PBE run on Al5 Cu1 Ir1 (space group #187), Au dopant on an Al site (site 6 of 6), dopant: Au, 10% finished: D(E) averaged from about 0.4 eV below to about 0.4 eV above EF = 0.412 states/eV per atom